rev-vdW-DF2 gives gaseous Rh2(C3H3N2)2(CO)4 (C3H3N2 has SMILES c1cn[n-]c1) (from the crystal with space group Pnma, 4 formula units per primitive cell) a permanent electric dipole moment (μ) of 2.68 D, an average length of the Rh–C bonds of 1.854 Å and an average length of the Rh–N bonds of 2.068 Å. rev-vdW-DF2 predicts that gaseous Mg2(dmamp)2(acac)2 (from the crystal with space group P-1, 1 formula unit per primitive cell) has a permanent electric dipole moment (μ) of 0.00 D, a minimum harmonic wave number of 12 cm-1, an average length of the Mg–O bonds of 1.994 Å, an average length of the Mg–N bonds of 2.253 Å and a mean bridged Mg-Mg distance of 3.036 Å. ωB97M-V without VV10//ωB97X-D3(BJ) gives gaseous TiCl(OH)2 (name: chlorodihydroxotitanium) a net dipole moment of 3.27 D. ωB97M-V without VV10//ωB97X-D3(BJ) gives gaseous TaCl3Br (name: bromotrichlorotantalum) a net dipole moment of 0.11 D.